DFT results

When electron transport in MgSn2O3 (Pnma, No. 62) is calculated with HSE06+SOC, the highest power factor over relaxation time (with a coefficient of at least 100 microvolt per K, 300 K) is 5.7 ×10¹⁰ W/(m K² s) and the highest power factor over relaxation time (with a coefficient of at least 100 microvolt per K, 600 K) is 28 ×10¹⁰ W/(m K² s).

We ran r2SCAN+SOC on electrons in antiferroelectric NaCN (Pmmn) and found that its highest power factor over relaxation time (300 K) is 36 ×10¹⁰ W/(m K² s), its highest power factor over relaxation time (600 K) is 68 ×10¹⁰ W/(m K² s) and its highest power factor over relaxation time (900 K) is 87 ×10¹⁰ W/(m K² s).